{"compound": "As substituting for Si at the metastable form of the coincidence interface of Si-terminated NiSi2(111) with N-terminated TiN(111)", "system": "substitution at the most open Si site, coverage one solute per 0.88 nm², 7 and 12 surface cells matched, relative rotation 10.9°, TiN strained -2.8% and -2.8%", "method": "r²SCAN", "remark": "not checked against measurements; an idealized interface, with no sites tried inside the TiN; the clean interface may be only metastable", "energy change on moving the solute from a substitutional site in bulk NiSi2 to the segregation site [eV]": -0.44}
{"compound": "B substitution for Si at the Si-terminated NiSi2(111) ∥ O-terminated α-quartz SiO2(0001) CSL interface", "system": "solute on the most compressed Si site, one per 0.88 nm², 7:4 cell match, 19.1° rotation, SiO2 strain 2.4% and 2.4%", "method": "r²SCAN", "remark": "not checked against measurements; an idealized interface, with no sites tried inside the SiO2; the partner has distorted", "energy change on moving the solute from a substitutional site in bulk NiSi2 to the segregation site [eV]": -0.23}
{"compound": "Ti in place of Si at the Σ = 5 (310) symmetric tilt grain boundary (tilt axis [001]) in fluorite NiSi2", "system": "replacing Si at the most compressed boundary site, coverage of one solute atom per 0.92 nm²", "method": "r²SCAN", "remark": "not checked against measurements", "energy change on moving the solute from a substitutional site in bulk NiSi2 to the segregation site [eV]": 0.29}
{"compound": "Cl substituting for Ni at the coincidence interface of Si-terminated NiSi2(111) with Ta-terminated WC-type TaN(0001)", "system": "substituting for Ni 0.6 Å from the interface plane, one solute atom per 0.88 nm², matched at 7:12 surface cells, rotated by 10.9°, TaN strained by -1% and -1%", "method": "r²SCAN", "remark": "not checked against measurements; an idealized interface, with no sites tried inside the TaN; the solute relaxes over 1 Å off that site", "energy change on moving the solute from a substitutional site in bulk NiSi2 to the segregation site [eV]": -1.64}